Calculated properties

MgCd2SSe2 (space group Cmc21) was studied in hybrid DFT (HSE06), where its volume equals 26.8 Å^3/atom.
IrRh$_{2}$Co$_{5}$ (space group #139) was studied in DFT (r2SCAN), where its volume equals 12.4 Å^3/atom.
SrTl$_{2}$O$_{2}$ (space group #166) was studied in HSE06+D3, where its volume equals 20.8 Å^3/atom.
K$_{2}$TlBr$_{3}$ (space group #71) was studied in DFT-PBEsol, where its volume equals 35.1 Å^3/atom.